Computed values

[r2SCAN+rVV10] Mg ad-cluster of 6 atoms on Ag(111), lowest flat-lying form: shortest Mg-Mg distance within the cluster = 3.09 Å, shortest distance to a surface Ag atom = 2.65 Å, net Bader charge on the cluster = 5.11 e, net Hirshfeld spin moment on the cluster = 0.0 μB, adhesion energy against the free cluster frozen in this shape (positive if bound) = 8.48 eV
[PBEsol] 4-atom magnesium cluster adsorbed on θ-TaN(0001) whose next N sites are all filled by NH, lowest heaped or upright form (remark: an idealized termination): shortest Mg-Mg distance within the cluster = 2.95 Å, shortest distance to a surface N atom = 2.05 Å, net Bader charge on the cluster = 3.52 e, net Hirshfeld spin moment on the cluster = 0.0 μB, adhesion energy against the free cluster frozen in this shape (positive if bound) = 4.88 eV
[r2SCAN+rVV10] clean GaN(10-10) surface with an adsorbed Mg_4 cluster, lowest flat-lying form: shortest Mg-Mg distance within the cluster = 3.17 Å, shortest distance to a surface N atom = 2.02 Å, net Bader charge on the cluster = 3.48 e, net Hirshfeld spin moment on the cluster = 0.0 μB, adhesion energy against the free cluster frozen in this shape (positive if bound) = 7.10 eV
[r2SCAN+rVV10] a 3-atom Mg cluster on Si(100)-(2×1), with one H on each dimer atom, lowest flat-lying form: shortest Mg-Mg distance within the cluster = 3.06 Å, shortest distance to a surface H atom = 2.70 Å, net Bader charge on the cluster = 2.00 e, net Hirshfeld spin moment on the cluster = 0.0 μB, adhesion energy against the free cluster frozen in this shape (positive if bound) = 1.40 eV